First-principles data

Calculations on a Ga atom (bonded to 4 O; 3.38 Å from the defect) at an O vacancy holding two H (charge 0; as two H on metals; the missing O was bonded to 1 Ga and 2 Zn; nearest metals Zn at 1.7 Å, Ga at 2.2 Å, Zn at 2.6 Å, Zn at 3.3 Å and Ga at 3.7 Å) in low-density amorphous InGaZnO4 (5.53 g/cm³) with HSE06 on r²SCAN geometries (remark: such values missed their lab check; a learned potential made the glass; includes a lasting rearrangement of the glass; the sign means little, as η is near 1) yield a ⁷¹Ga quadrupole coupling constant (C_Q) of 17.6 MHz.